Relaxed structures from a DFT study of the reaction CCO* → C2* + O* on Mo(321) precovered with 18.9 O per nm²

They can include metastable forms and reference structures, such as a clean host or a free molecule. Learned potentials proposed many of the starting structures, and made any amorphous part.

A slab (Mo66O21), relaxed in rev-vdW-DF2 with the first 30 atoms held:
87
Lattice="9.9571 0 0 -1.9914 11.1768 0 0 0 25" pbc="T T F"
Mo 0 0 6
Mo 7.966 1.863 6
Mo 5.974 3.726 6
Mo 3.983 5.588 6
Mo 1.991 7.451 6
Mo 0 9.314 6
Mo 2.987 0.532 6.841
Mo 0.996 2.395 6.841
Mo 8.961 4.258 6.841
Mo 6.97 6.121 6.841
Mo 4.978 7.983 6.841
Mo 2.987 9.846 6.841
Mo 5.974 1.065 7.683
Mo 3.983 2.927 7.683
Mo 1.991 4.79 7.683
Mo 0 6.653 7.683
Mo 7.966 8.516 7.683
Mo 5.974 10.379 7.683
Mo 8.961 1.597 8.525
Mo 6.97 3.46 8.525
Mo 4.978 5.322 8.525
Mo 2.987 7.185 8.525
Mo 0.996 9.048 8.525
Mo -0.996 10.911 8.525
Mo 3.983 0.266 9.366
Mo 1.991 2.129 9.366
Mo 0 3.992 9.366
Mo 7.966 5.854 9.366
Mo 5.974 7.717 9.366
Mo 3.983 9.58 9.366
Mo 6.98 0.807 10.201
Mo 4.985 2.669 10.194
Mo 2.985 4.54 10.181
Mo 0.996 6.383 10.194
Mo -1.007 8.241 10.21
Mo 6.99 10.115 10.201
Mo 7.982 3.182 11.049
Mo 5.965 5.021 11.031
Mo 1.967 8.777 11.044
Mo 0.005 1.335 11.056
Mo 3.935 6.942 11.065
Mo 0.018 10.609 11.107
Mo 6.903 7.357 11.825
Mo 4.997 9.301 11.792
Mo 4.965 0.01 11.926
Mo 3.07 1.941 11.889
Mo 1.018 3.77 11.902
Mo -0.963 5.521 11.874
Mo -0.093 7.876 12.636
Mo 8.066 0.526 12.749
Mo 5.988 2.391 12.765
Mo 3.943 4.398 12.765
Mo 2.012 6.088 12.776
Mo 7.814 9.614 12.859
O -0.551 10.726 13.138
Mo 1.146 1.465 13.631
Mo 8.874 2.967 13.623
Mo 6.834 4.862 13.598
Mo 4.954 6.855 13.592
Mo 3.19 8.773 13.661
O 4.776 10.18 13.729
O 8.532 6.098 13.829
O 6.629 8.216 13.779
Mo 1.309 10.702 13.843
O 1.306 8.575 13.94
O 5.253 3.701 14.212
O 7.256 1.663 14.273
O -1.053 8.59 14.375
O 7.013 10.72 14.445
Mo 3.726 2.264 14.602
Mo 1.593 4.062 14.711
O 1.096 5.962 14.687
Mo 5.667 0.562 14.879
O 0.339 2.554 15.047
O 2.441 0.818 15.141
O 6.276 6.151 15.075
O 4.479 8.203 15.139
O 8.052 4.068 15.154
O 2.621 10.145 15.211
Mo 7.849 7.35 15.375
Mo 5.769 9.652 15.51
Mo -0.634 5.47 15.576
O 2.868 3.558 15.895
O 4.977 1.709 16.092
O 6.923 8.685 16.515
O 4.984 10.88 16.473
O 8.745 6.562 16.959
